compound, space group, functional, remark, mixing energy relative to TiTaC2 and TiNbC2 in the P2/m structure [meV atom⁻¹]
Nb2TaTi3C6, P2/m, SCAN, doubtful: it includes the strain energy of another functional's geometry, 0.291